Relaxed structures from a DFT study of interstitial Na at the C core of the Frank partial of vacancy type in SiC (P63mc)

They can include metastable forms and reference structures, such as a clean host or a free molecule. Learned potentials proposed many of the starting structures, and made any amorphous part.

The defect in the dipole's cell (C360NaSi360, charge -1), relaxed in r2SCAN:
721
Lattice="15.9459 -19.0004 0.0069 16.0182 19.0004 0.1043 0 0 12.3107" pbc="T T T"
Si 15.998 -5.931 0.045
C 10.75 -3.731 0.03
Si 12.583 -3.354 0.048
Si 9.345 1.056 0.048
C 8.983 2.875 0.042
Si 7.099 5.77 0.039
C 19.494 -6.538 0.054
Si 21.248 -5.86 0.059
C 16.059 -4.063 0.061
C 21.268 -3.996 0.072
Si 17.816 -3.437 0.074
C 17.901 -1.565 0.101
C 12.764 -1.531 0.067
Si 11.064 -0.89 0.058
Si 16.162 -0.94 0.088
Si 21.371 -0.912 0.121
C 11.137 0.909 0.062
C 16.139 0.926 0.107
Si 14.401 1.54 0.083
C 14.293 3.402 0.075
C 19.489 3.422 0.116
Si 10.736 3.737 0.056
Si 21.244 3.991 0.123
Si 16.03 4.053 0.09
C 10.686 5.597 0.055
C 16.009 5.928 0.084
C 21.272 5.85 0.097
Si 12.456 6.366 0.067
Si 17.769 6.574 0.092
C 12.47 8.246 0.065
C 17.771 8.467 0.085
Si 19.542 1.552 0.171
C 21.278 0.916 0.266
C 7.441 -0.514 0.885
C 25.257 0.461 1.347
C 16.747 -16.739 1.526
C 13.224 -14.039 1.523
Si 15.02 -13.483 1.539
C 9.73 -11.108 1.529
Si 13.285 -10.827 1.545
C 7.952 -8.398 1.524
Si 11.525 -8.161 1.543
C 11.547 -6.287 1.55
C 6.191 -5.66 1.526
Si 8.005 -5.208 1.548
C 2.645 -2.879 1.514
Si 4.496 -2.261 1.525
Si 24.238 -1.105 1.529
C 4.363 -0.303 1.503
C 8.825 -0.093 1.465
Si 0.732 0.333 1.5
Si 27.177 0.528 1.496
C 6.259 2.467 1.533
Si 2.621 2.911 1.536
C 18.593 -14.168 1.557
Si 20.374 -13.455 1.572
C 15.04 -11.567 1.554
C 20.389 -11.544 1.58
Si 18.599 -10.972 1.571
C 18.602 -9.079 1.578
C 13.277 -8.94 1.554
C 23.931 -8.744 1.589
Si 16.835 -8.45 1.571
Si 22.126 -8.297 1.588
C 16.861 -6.565 1.582
C 22.129 -6.431 1.596
Si 18.623 -5.932 1.594
Si 13.36 -5.846 1.568
Si 23.876 -5.71 1.59
C 18.667 -4.061 1.61
C 13.435 -4 1.585
C 23.855 -3.89 1.586
Si 15.211 -3.426 1.6
Si 20.413 -3.402 1.617
C 8.041 -3.313 1.581
Si 9.857 -3.036 1.571
Si 25.507 -2.979 1.587
C 29.109 -2.938 1.58
C 15.321 -1.562 1.623
C 10.043 -1.205 1.571
Si 13.595 -0.931 1.61
Si 18.751 -0.937 1.646
C 30.856 -0.305 1.584
C 13.598 0.915 1.627
Si 11.858 1.488 1.613
C 27.354 2.517 1.58
Si 29.173 3.026 1.605
Si 8.015 3.323 1.57
C 11.679 3.307 1.601
C 16.894 3.437 1.634
Si 23.871 3.798 1.573
Si 13.408 3.979 1.613
Si 18.638 4.057 1.649
C 8.015 5.23 1.578
C 23.928 5.642 1.593
C 13.37 5.832 1.609
C 18.639 5.933 1.634
Si 25.748 5.999 1.613
Si 9.77 6.09 1.591
Si 15.124 6.532 1.62
Si 20.413 6.512 1.633
C 9.797 7.976 1.592
Si 7.983 8.379 1.583
C 15.126 8.42 1.615
C 20.419 8.393 1.626
Si 23.994 8.719 1.621
Si 13.331 8.934 1.605
Si 18.661 9.087 1.623
C 13.325 10.836 1.597
C 18.653 10.987 1.617
Si 11.517 11.293 1.589
Si 22.218 11.43 1.627
Si 16.87 11.64 1.609
C 11.503 13.208 1.584
C 16.857 13.563 1.602
Si 13.225 14.083 1.585
Si 18.663 14.194 1.614
Si 14.969 16.754 1.588
C 20.509 -1.542 1.652
Si 6.111 0.505 1.671
C 18.703 0.928 1.697
Si 16.965 1.56 1.655
C 22.086 3.359 1.667
Si 22.166 1.516 1.847
Si 24.473 1.274 2.83
C 14.022 -16.691 3.041
C 1.645 -0.314 3.041
Si 3.448 0.327 3.046
Si 15.85 -16.09 3.064
C 15.899 -14.164 3.079
Si 17.695 -13.537 3.096
Si 12.374 -13.302 3.062
C 17.713 -11.62 3.107
C 12.384 -11.393 3.08
Si 15.94 -10.964 3.097
Si 21.261 -10.865 3.123
Si 10.638 -10.582 3.071
C 15.945 -9.072 3.105
C 21.259 -8.982 3.125
C 10.614 -8.701 3.078
Si 14.188 -8.373 3.096
Si 19.479 -8.423 3.12
Si 24.806 -8.042 3.129
Si 8.862 -7.875 3.065
C 14.219 -6.5 3.106
C 19.494 -6.539 3.131
C 24.809 -6.171 3.128
C 8.867 -5.998 3.07
Si 15.999 -5.932 3.121
Si 21.248 -5.861 3.137
Si 10.689 -5.601 3.088
Si 26.53 -5.273 3.129
Si 5.349 -4.928 3.066
C 16.059 -4.064 3.138
C 10.763 -3.746 3.103
Si 12.587 -3.362 3.123
Si 23.003 -3.315 3.123
C 26.5 -3.344 3.125
C 5.39 -2.969 3.085
Si 28.16 -2.338 3.113
C 12.745 -1.534 3.138
C 23.167 -1.419 3.097
Si 11.033 -0.912 3.123
C 28.048 -0.274 3.063
Si 29.94 0.355 3.116
Si 9.197 0.936 3.064
C 11.034 0.885 3.125
C 3.539 2.274 3.075
C 8.959 2.822 3.103
Si 5.343 3.021 3.087
C 24.689 3.09 3.093
Si 26.534 3.321 3.125
Si 10.716 3.715 3.129
C 5.345 4.946 3.106
C 26.595 5.24 3.149
C 10.678 5.584 3.132
Si 7.106 5.759 3.118
Si 23.07 6.326 3.142
Si 12.451 6.36 3.144
C 7.124 7.664 3.122
C 12.468 8.242 3.142
Si 10.661 8.673 3.133
C 10.668 10.557 3.128
C 15.982 10.982 3.147
Si 14.182 11.548 3.136
C 14.155 13.49 3.127
Si 15.939 14.189 3.137
C 15.901 16.118 3.132
Si 17.726 16.756 3.148
C 21.268 -3.996 3.151
Si 17.817 -3.438 3.151
C 17.901 -1.565 3.179
Si 16.161 -0.94 3.166
Si 21.371 -0.912 3.199
C 16.141 0.926 3.189
Si 14.403 1.539 3.166
Si 19.542 1.552 3.25
C 14.293 3.401 3.156
C 19.489 3.422 3.194
Si 21.244 3.991 3.201
Si 16.029 4.053 3.17
C 21.271 5.85 3.174
C 16.008 5.927 3.162
Si 17.769 6.574 3.169
C 23.076 8.195 3.156
C 17.772 8.467 3.162
Si 21.325 8.96 3.163
Si 15.995 9.078 3.154
C 21.314 10.847 3.162
Si 19.554 11.6 3.158
C 19.551 13.522 3.156
Si 7.279 -2.566 3.257
C 21.277 0.916 3.344
Si 6.098 0.343 3.956
C 25.258 0.461 4.424
C 7.431 -0.927 4.46
C 16.757 -16.743 4.605
C 18.599 -14.178 4.636
C 13.224 -14.041 4.6
Si 15.02 -13.484 4.617
C 15.041 -11.569 4.632
C 9.731 -11.113 4.607
Si 18.602 -10.978 4.649
Si 13.286 -10.83 4.623
C 13.28 -8.943 4.631
Si 16.836 -8.452 4.649
C 7.953 -8.414 4.602
Si 11.528 -8.169 4.62
C 11.554 -6.296 4.627
Si 13.364 -5.85 4.645
C 6.189 -5.691 4.604
Si 8.025 -5.316 4.63
C 2.631 -2.891 4.588
Si 4.472 -2.294 4.604
Si 24.238 -1.105 4.606
C 4.403 -0.335 4.563
C 8.812 -0.207 4.602
Si 0.757 0.331 4.587
Si 27.178 0.528 4.574
C 6.287 2.349 4.6
Si 2.633 2.9 4.616
Si 8.02 3.282 4.637
Si 20.384 -13.478 4.654
C 20.393 -11.559 4.66
C 18.604 -9.084 4.655
C 23.932 -8.747 4.667
Si 22.127 -8.298 4.666
C 16.861 -6.566 4.66
C 22.13 -6.432 4.674
Si 18.623 -5.933 4.671
Si 23.877 -5.71 4.667
C 18.666 -4.062 4.688
C 13.441 -4.004 4.661
C 23.855 -3.89 4.664
C 8.086 -3.489 4.677
Si 15.213 -3.427 4.677
Si 20.412 -3.402 4.695
Si 9.875 -3.094 4.652
Si 25.507 -2.979 4.664
C 29.111 -2.937 4.658
C 15.313 -1.562 4.697
C 20.508 -1.543 4.73
C 10.052 -1.252 4.667
Si 13.584 -0.936 4.683
Si 18.75 -0.937 4.725
C 30.871 -0.305 4.666
C 13.569 0.91 4.692
Si 11.818 1.471 4.667
Si 16.965 1.559 4.734
C 27.354 2.517 4.658
Si 29.173 3.026 4.683
C 11.663 3.292 4.675
C 16.894 3.436 4.713
C 22.086 3.36 4.745
Si 23.87 3.798 4.651
Si 13.398 3.972 4.689
Si 18.638 4.056 4.727
C 8.02 5.203 4.655
C 23.927 5.641 4.67
C 13.364 5.826 4.686
C 18.638 5.932 4.712
Si 25.748 5.996 4.69
Si 9.769 6.08 4.668
Si 15.12 6.529 4.697
Si 20.413 6.51 4.711
C 9.797 7.969 4.67
Si 7.984 8.373 4.662
C 15.124 8.417 4.692
C 20.42 8.391 4.703
Si 23.993 8.709 4.699
Si 13.33 8.932 4.682
Si 18.66 9.084 4.701
C 13.325 10.834 4.675
C 18.652 10.983 4.696
Si 11.517 11.292 4.667
Si 22.211 11.409 4.706
Si 16.869 11.637 4.687
C 11.504 13.208 4.661
C 16.853 13.559 4.68
Si 13.225 14.084 4.663
Si 18.657 14.184 4.693
Si 14.971 16.754 4.667
C 18.703 0.928 4.776
Si 22.167 1.516 4.924
Si 24.474 1.274 5.907
C 14.023 -16.691 6.117
Si 15.852 -16.09 6.14
Si 12.375 -13.304 6.14
Si 10.641 -10.588 6.149
Si 8.869 -7.904 6.147
Si 5.352 -4.93 6.14
C 5.374 -2.975 6.144
Si 7.254 -2.465 6.149
C 1.702 -0.313 6.126
C 28.049 -0.273 6.139
Si 3.55 0.329 6.148
C 15.899 -14.165 6.155
Si 17.696 -13.54 6.171
C 17.712 -11.623 6.182
C 12.386 -11.396 6.158
Si 15.94 -10.965 6.174
Si 21.265 -10.869 6.197
C 15.945 -9.073 6.183
C 21.261 -8.985 6.201
C 10.621 -8.711 6.158
Si 14.189 -8.374 6.175
Si 19.481 -8.425 6.198
Si 24.806 -8.043 6.206
C 14.219 -6.5 6.186
C 19.495 -6.54 6.209
C 24.809 -6.171 6.206
C 8.885 -6.045 6.152
Si 15.999 -5.933 6.2
Si 21.248 -5.861 6.214
Si 10.697 -5.62 6.17
Si 26.53 -5.273 6.206
C 16.059 -4.064 6.217
C 21.268 -3.996 6.228
C 10.777 -3.764 6.186
Si 12.597 -3.373 6.203
Si 17.816 -3.437 6.229
Si 23.003 -3.316 6.2
C 26.5 -3.344 6.202
Si 28.16 -2.338 6.19
C 12.756 -1.547 6.222
C 23.167 -1.42 6.174
Si 11.046 -0.942 6.212
Si 16.155 -0.941 6.243
Si 29.941 0.355 6.191
Na 6.835 0.487 6.176
Si 9.274 0.932 6.203
C 11.066 0.859 6.216
Si 14.385 1.536 6.238
C 3.557 2.261 6.157
C 8.955 2.804 6.196
Si 5.36 2.948 6.175
C 24.688 3.09 6.171
Si 26.534 3.321 6.203
C 14.287 3.398 6.23
Si 10.715 3.714 6.21
Si 16.026 4.051 6.246
C 5.362 4.901 6.182
C 26.595 5.239 6.228
C 10.676 5.58 6.21
Si 7.112 5.741 6.194
C 16.006 5.925 6.239
Si 23.07 6.325 6.221
Si 12.45 6.358 6.222
Si 17.768 6.572 6.247
C 7.126 7.652 6.197
C 12.468 8.24 6.22
C 23.076 8.193 6.238
C 17.771 8.465 6.24
Si 10.661 8.671 6.21
Si 21.325 8.955 6.243
Si 15.994 9.077 6.232
C 10.669 10.555 6.205
C 21.311 10.839 6.243
C 15.981 10.98 6.225
Si 14.182 11.548 6.214
Si 19.553 11.597 6.236
C 14.155 13.491 6.205
C 19.551 13.519 6.233
Si 15.94 14.189 6.215
C 15.904 16.12 6.21
Si 17.732 16.757 6.228
C 17.896 -1.565 6.256
Si 21.372 -0.912 6.276
C 16.128 0.926 6.262
Si 19.544 1.552 6.327
C 19.49 3.422 6.271
Si 21.244 3.991 6.279
C 21.271 5.849 6.252
C 21.279 0.916 6.421
C 25.257 0.461 7.501
C 8.087 -3.484 7.635
C 16.757 -16.742 7.679
C 18.599 -14.178 7.709
C 13.224 -14.041 7.678
Si 15.02 -13.484 7.694
Si 20.384 -13.478 7.72
C 15.041 -11.569 7.709
C 20.393 -11.559 7.728
C 9.731 -11.113 7.686
Si 18.602 -10.978 7.723
Si 13.286 -10.83 7.701
C 18.604 -9.084 7.732
C 13.28 -8.943 7.71
C 23.932 -8.747 7.743
Si 16.836 -8.452 7.726
C 7.953 -8.415 7.687
Si 22.127 -8.298 7.742
Si 11.528 -8.169 7.702
C 16.861 -6.566 7.738
C 11.554 -6.296 7.713
Si 13.364 -5.85 7.728
Si 18.623 -5.933 7.749
C 6.189 -5.69 7.678
Si 23.877 -5.71 7.744
Si 8.025 -5.313 7.67
C 13.44 -4.004 7.746
C 23.855 -3.89 7.741
Si 9.875 -3.092 7.719
Si 25.507 -2.979 7.742
C 2.633 -2.89 7.666
C 29.111 -2.937 7.736
Si 4.476 -2.292 7.682
Si 24.238 -1.105 7.683
C 4.413 -0.331 7.736
C 30.871 -0.305 7.736
Si 0.757 0.331 7.654
Si 27.178 0.528 7.65
C 27.354 2.517 7.735
Si 2.633 2.9 7.694
Si 23.87 3.798 7.729
C 8.02 5.203 7.737
C 23.927 5.641 7.749
Si 9.769 6.08 7.748
C 9.797 7.969 7.747
Si 7.984 8.373 7.736
Si 11.517 11.292 7.744
C 11.504 13.208 7.739
Si 13.225 14.084 7.741
Si 14.971 16.754 7.743
C 22.13 -6.432 7.751
C 18.666 -4.062 7.765
Si 15.213 -3.427 7.758
Si 20.412 -3.402 7.772
C 15.313 -1.562 7.778
C 20.508 -1.543 7.807
C 10.055 -1.251 7.755
Si 13.584 -0.936 7.768
Si 18.75 -0.937 7.8
C 8.815 -0.204 7.793
C 13.569 0.91 7.776
C 18.703 0.928 7.849
Si 11.818 1.471 7.769
Si 16.965 1.559 7.805
C 6.289 2.349 7.757
Si 29.174 3.026 7.759
Si 8.021 3.282 7.75
C 11.663 3.292 7.752
C 16.894 3.436 7.787
C 22.086 3.36 7.823
Si 13.398 3.972 7.766
Si 18.638 4.056 7.804
C 13.364 5.826 7.764
C 18.638 5.932 7.789
Si 25.748 5.996 7.769
Si 15.12 6.529 7.775
Si 20.413 6.51 7.79
C 15.124 8.417 7.77
C 20.42 8.391 7.785
Si 23.993 8.709 7.782
Si 13.33 8.932 7.76
Si 18.66 9.083 7.779
C 13.325 10.834 7.752
C 18.652 10.983 7.775
Si 22.211 11.409 7.783
Si 16.869 11.637 7.764
C 16.853 13.559 7.758
Si 18.658 14.185 7.769
C 7.432 -0.917 7.907
Si 22.167 1.516 8.002
Si 6.1 0.349 8.39
Si 24.474 1.274 8.984
Si 7.275 -2.566 9.053
C 14.022 -16.691 9.193
Si 15.85 -16.089 9.216
C 15.899 -14.164 9.231
Si 17.695 -13.536 9.246
Si 12.374 -13.302 9.218
C 12.384 -11.393 9.236
Si 10.638 -10.582 9.228
C 10.614 -8.701 9.237
Si 8.862 -7.875 9.229
C 8.867 -5.998 9.233
Si 5.348 -4.929 9.213
C 5.388 -2.972 9.206
C 1.646 -0.314 9.208
C 28.048 -0.273 9.215
Si 3.45 0.326 9.247
C 3.54 2.273 9.24
C 24.689 3.09 9.249
C 17.713 -11.62 9.258
Si 15.94 -10.964 9.251
Si 21.261 -10.865 9.271
C 15.945 -9.072 9.261
C 21.259 -8.982 9.277
Si 14.188 -8.373 9.254
Si 19.48 -8.423 9.275
Si 24.806 -8.042 9.283
C 14.219 -6.5 9.267
C 19.494 -6.539 9.286
C 24.809 -6.171 9.283
Si 15.999 -5.932 9.278
Si 21.248 -5.861 9.291
Si 10.688 -5.601 9.252
Si 26.53 -5.273 9.284
C 16.059 -4.064 9.295
C 21.268 -3.996 9.305
C 10.762 -3.745 9.269
Si 12.587 -3.362 9.284
Si 17.817 -3.438 9.307
Si 23.003 -3.315 9.278
C 26.499 -3.344 9.28
Si 28.16 -2.338 9.267
C 17.901 -1.565 9.333
C 12.746 -1.535 9.307
C 23.167 -1.419 9.251
Si 11.035 -0.912 9.302
Si 16.161 -0.94 9.319
Si 29.94 0.355 9.267
Si 9.198 0.936 9.338
C 11.035 0.885 9.308
C 16.141 0.926 9.336
Si 14.403 1.539 9.31
C 8.959 2.821 9.291
Si 5.344 3.019 9.265
Si 26.534 3.321 9.281
C 14.293 3.401 9.305
C 19.489 3.422 9.348
Si 10.716 3.715 9.292
Si 16.029 4.053 9.322
C 5.345 4.945 9.258
C 26.595 5.24 9.306
C 10.678 5.583 9.289
Si 7.106 5.758 9.27
C 21.271 5.85 9.331
C 16.008 5.927 9.316
Si 23.07 6.326 9.301
Si 12.451 6.36 9.301
Si 17.769 6.574 9.325
C 7.124 7.663 9.272
C 12.468 8.242 9.298
C 23.075 8.195 9.319
C 17.772 8.467 9.319
Si 10.661 8.673 9.287
Si 21.325 8.96 9.323
Si 15.995 9.078 9.31
C 10.668 10.557 9.282
C 21.314 10.848 9.325
C 15.982 10.982 9.303
Si 14.182 11.548 9.292
Si 19.554 11.6 9.315
C 14.155 13.49 9.283
C 19.551 13.522 9.31
Si 15.939 14.189 9.293
C 15.901 16.118 9.289
Si 17.726 16.756 9.306
Si 21.371 -0.912 9.354
Si 19.542 1.552 9.403
Si 21.244 3.991 9.357
C 21.277 0.916 9.499
C 25.257 0.461 10.579
C 8.039 -3.314 10.735
C 2.644 -2.881 10.74
Si 0.733 0.333 10.74
Si 6.114 0.498 10.677
Si 27.177 0.528 10.728
C 16.747 -16.739 10.758
C 18.593 -14.167 10.787
C 13.224 -14.039 10.755
Si 15.02 -13.483 10.771
Si 20.374 -13.455 10.801
C 15.04 -11.567 10.786
C 20.389 -11.543 10.807
C 9.73 -11.108 10.764
Si 18.599 -10.972 10.801
Si 13.285 -10.827 10.778
C 18.602 -9.079 10.81
C 13.277 -8.94 10.788
C 23.931 -8.744 10.82
C 7.952 -8.398 10.764
Si 16.835 -8.45 10.804
Si 22.126 -8.297 10.82
Si 11.525 -8.161 10.779
C 16.861 -6.565 10.816
C 22.129 -6.431 10.828
C 11.547 -6.287 10.79
Si 18.623 -5.932 10.826
Si 13.36 -5.846 10.805
C 6.19 -5.66 10.757
Si 23.876 -5.71 10.822
Si 8.004 -5.208 10.752
C 18.667 -4.061 10.843
C 13.436 -4 10.822
C 23.855 -3.89 10.818
Si 15.211 -3.426 10.835
Si 9.854 -3.036 10.8
Si 25.507 -2.979 10.819
C 29.11 -2.938 10.814
Si 4.493 -2.265 10.761
Si 24.238 -1.105 10.761
Si 13.596 -0.931 10.841
C 4.361 -0.309 10.796
C 30.857 -0.305 10.818
C 13.599 0.914 10.842
Si 11.858 1.488 10.825
C 6.26 2.461 10.825
C 27.354 2.518 10.813
Si 2.621 2.911 10.774
Si 29.173 3.026 10.837
Si 8.016 3.322 10.818
C 11.679 3.307 10.826
Si 23.871 3.799 10.807
Si 13.408 3.979 10.842
C 8.015 5.229 10.814
C 23.928 5.642 10.827
C 13.37 5.832 10.841
Si 25.748 5.999 10.847
Si 9.77 6.09 10.825
C 9.797 7.976 10.825
Si 7.983 8.379 10.814
C 15.126 8.42 10.848
Si 13.331 8.934 10.837
C 13.325 10.836 10.83
Si 11.517 11.293 10.822
Si 16.87 11.64 10.842
C 11.503 13.208 10.817
C 16.856 13.563 10.836
Si 13.225 14.083 10.818
Si 18.662 14.193 10.847
Si 14.969 16.754 10.822
Si 20.413 -3.402 10.85
C 15.321 -1.562 10.853
C 20.509 -1.542 10.885
C 10.044 -1.204 10.852
Si 18.751 -0.937 10.879
C 8.831 -0.093 10.934
C 18.703 0.928 10.928
Si 16.965 1.56 10.885
C 16.894 3.437 10.865
C 22.086 3.36 10.901
Si 18.638 4.057 10.882
C 18.639 5.933 10.867
Si 15.124 6.532 10.852
Si 20.413 6.512 10.868
C 20.419 8.394 10.862
Si 23.994 8.719 10.86
Si 18.661 9.087 10.858
C 18.653 10.987 10.854
Si 22.217 11.43 10.862
Si 22.167 1.516 11.079
C 7.444 -0.521 11.5
Si 24.474 1.273 12.062
C 14.019 -16.691 12.272
Si 15.846 -16.087 12.295
C 15.898 -14.162 12.311
Si 17.694 -13.533 12.326
Si 12.374 -13.3 12.295
C 17.712 -11.617 12.338
C 12.382 -11.39 12.314
Si 15.939 -10.962 12.329
Si 10.635 -10.575 12.304
C 15.944 -9.071 12.339
C 10.608 -8.69 12.313
Si 14.187 -8.372 12.33
Si 8.855 -7.848 12.302
C 14.218 -6.499 12.342
C 8.852 -5.952 12.307
Si 10.683 -5.585 12.325
Si 5.358 -4.897 12.295
C 5.386 -2.938 12.301
Si 7.23 -2.343 12.312
Si 28.159 -2.338 12.345
C 23.167 -1.419 12.33
C 1.647 -0.307 12.28
C 28.044 -0.274 12.294
Si 3.465 0.339 12.302
Si 29.932 0.355 12.347
C 3.532 2.285 12.312
Si 5.329 3.04 12.331
C 24.689 3.09 12.326
C 5.335 4.966 12.336
Si 21.259 -10.86 12.352
C 21.258 -8.978 12.356
Si 19.478 -8.422 12.353
Si 24.805 -8.041 12.361
C 24.808 -6.17 12.361
Si 26.53 -5.273 12.362
Si 23.003 -3.315 12.356
C 26.499 -3.344 12.358
Si 26.535 3.321 12.358
C 26.595 5.241 12.383
Si 23.07 6.328 12.376
C 7.122 7.672 12.352
C 23.075 8.198 12.393
Si 10.662 8.675 12.365
Si 21.326 8.965 12.398
Si 15.995 9.08 12.387
C 10.668 10.558 12.36
C 21.316 10.855 12.399
C 15.982 10.984 12.38
Si 14.182 11.549 12.369
Si 19.558 11.608 12.392
C 14.156 13.491 12.361
C 19.559 13.534 12.389
Si 15.941 14.191 12.371
C 15.905 16.12 12.366
Si 17.733 16.764 12.383
